{"compound": "amorphous Ta2O5 network", "system": "one He atom, at one cell's bottleneck, in a ring of 5 Ta and 5 O atoms, centred 1.88 Å from the nearest atom of the undisturbed glass, closest contact He to O 2.15 Å", "method": "r2SCAN+rVV10", "remark": "a learned potential made the glass", "hop distance over the barrier [angstrom]": 3.4, "Δr_max of the glass atoms (initial to final state of the jump) [angstrom]": 0.2, "energy barrier for that single jump from its higher-energy side at coarser settings [eV]": 0.06, "barrier height of that single hop above the lower of its two minima, at coarser numerical settings [eV]": 0.74}
{"compound": "wurtzite AlN (0001) film sandwiched between short-circuited VO2-terminated SrVO3(001) electrodes", "system": "8 cation planes thick, cubic perovskite SrVO3 strained to fit the film, abrupt single-domain model", "method": "LDA on r2SCAN+rVV10 geometries", "remark": "not checked against measurements; an electrode reconstructed; sensitive to spin", "normal component of the electric field within the film (negative if directed against the polarisation) [MV/cm]": -8.8}
{"compound": "hydroxylated alpha-Al2O3 (0001) surface with 15.3 bridging OH groups per square nanometre", "system": "reaction O-MoCl4* + H2O → O-MoCl3(OH)* + HCl (co-reactant's ligand exchange; following O-H* + MoCl5 → O-MoCl4* + HCl; the grafted Mo is bonded to one O of the surface), 1.37 nm² cell", "method": "r2SCAN+rVV10", "difference in zero-point energy between the transition state and the adsorbed state [eV]": -0.03, "zero-point correction to E_TS, with the separated reactants as the zero of energy [eV]": 0.07, "zero-point vibrational contribution to ΔE_ads in the pre-reaction state [eV]": 0.10, "zero-point energy correction to the reaction energy from the separated reactants to the separated products [eV]": -0.05}
{"compound": "the reaction SiHCl3* → SiCl3* + H* on Mo/Si-terminated tetragonal MoSi2(110)", "method": "rev-vdW-DF2", "remark": "not checked against measurements", "energy of reaction with all species adsorbed separately [eV]": 0.02}
{"compound": "gas-phase reaction Ru(C2H5)Cp(CO)2 + Si(OH)4 → Ru(OSi(OH)3)(C2H5)(CO)2 + CpH", "system": "second reactant: a molecular model of a silanol, in a model with no Si-H; surface modeled: silica", "method": "ωB97X-V", "remark": "the new group bends back onto the metal, which a surface may not allow", "newly formed Ru–O bond distance in product 1 [angstrom]": 2.05, "Mayer bond order of the first product's new ruthenium–oxygen bond": 0.49, "Hirshfeld atomic charge of ruthenium in product 1 [e]": 0.42}
{"compound": "Si(100) 2×1 with both atoms of every dimer bearing one H, and Br in place of 6.8 H per nm²", "system": "removal of one surface atom as SiBr4(g), 1.18 nm² cell", "method": "HSE06//r2SCAN+rVV10", "remark": "not checked against measurements; an upper bound", "energy cost of removal at the easiest site found, with any ligands abstracted from the surface [eV]": 5.53}
{"compound": "zinc-blende InSb", "space_group": "F-43m", "system": "Mg on In's site", "method": "HSE06 + a hydrogenic model with r2SCAN's band mass", "remark": "an unsure finite-size correction; spin-orbit coupling matters here, and is left out; this method missed its lab check", "(0/-1) thermodynamic transition level above the valence band edge [eV]": 0.02, "(0/-1) thermodynamic transition level below the conduction band edge [eV]": 0.35, "measured": "InSb (F-43m): defect level above the valence band = 0.0099 eV (for Mg, acceptor)"}
{"compound": "gaseous MoO(NH2)⁺", "system": "triplet, cation of: amidooxomolybdenum", "method": "ωB97X-D3(BJ)", "Mo–O distance [angstrom]": 1.621, "Mo–N distance [angstrom]": 1.906, "θ_N-Mo-O [deg]": 123}
{"compound": "the aqueous cleavage of the Si-Ge bond of SiH(SiH3)2-GeH3 (a cluster model of SiGe) by F⁻", "system": "3 further explicit waters, etchant at 1 mol/L, an alternative to the lowest path found, direct path with no adduct", "method": "LC-ωPBE-D3(BJ)/SMD//B3LYP-D4", "remark": "this method missed its lab check; ωB97M-V's barriers for Ge and SiGe are far above those from measured etch rates", "free energy of activation ΔG_act (25 °C, max. rise from reactants or any prior minimum) [kJ/mol]": 118.8}
{"compound": "wurtzite GaN", "system": "Ga-vacancy-assisted migration of Ga-site In, path: the lowest for long-range travel within one plane, charge -3", "method": "PBEsol", "remark": "a rival form or path lies close; not checked against measurements", "lowest principal value of the elastic dipole difference, saddle point minus orientation-averaged ground state (positive = expansive) [eV]": -11.3, "middle eigenvalue of ΔP = P_saddle − ⟨P_ground state⟩, with ⟨ ⟩ the average over orientations (positive for lattice expansion) [eV]": -3.3, "largest principal value of the saddle-point elastic dipole tensor relative to the orientationally averaged ground-state dipole tensor (positive for lattice expansion) [eV]": 5.0}
{"compound": "amorphous 2:1:3 indium-gallium-zinc oxide", "system": "Zn atom (neighbours O at 1.90, 1.92, 1.99 and 2.12 Å; nearest metal Ga at 2.83 Å; 6.59 Å from the defect) at an O vacancy (charge +1; the missing O was bonded to 3 In and 1 Zn; nearest metals In at 2.3 Å, In at 2.4 Å, Zn at 2.5 Å, In at 2.8 Å and Ga at 3.0 Å)", "method": "r2SCAN", "remark": "not checked against measurements; a learned potential made the glass; the isotropic part lacks core polarization; this form is never the stable one in HSE06", "isotropic value of the ⁶⁷Zn hyperfine A tensor [MHz]": -7.2, "smallest-magnitude principal component of the zinc-67 hyperfine interaction [MHz]": -6.3, "principal value of A(⁶⁷Zn) with the second-largest magnitude [MHz]": -7.2, "⁶⁷Zn hyperfine principal value (largest in magnitude) [MHz]": -7.9}
{"compound": "wurtzite Al0.83Sc0.17N with In on 8.33% of the cation sites", "system": "stress-free, one quasi-random Al36Sc8In4N48 cell, single domain", "method": "r2SCAN", "remark": "the same calculation in r2SCAN+rVV10 missed its lab check", "piezoelectric coefficient d33 [pm/V]": 9.4, "piezoelectric coefficient d31 [pm/V]": -3.7, "piezoelectric coefficient d15 [pm/V]": -3.0, "effective thin-film piezoelectric constant d33,f, clamped in plane, along c [pm/V]": 6.25}